Simulation summary

1. zinc-blende GaAs (space group F-43m), Cr on Ga's site, charge -1, 4 unpaired electrons: DFT (r2SCAN) (remark: rough, as its electronic state depends on the k-points) distance from Cr to As (the 3 nearest As) 2.47 Å, distance from Cr to As (the 4th nearest As) 2.48 Å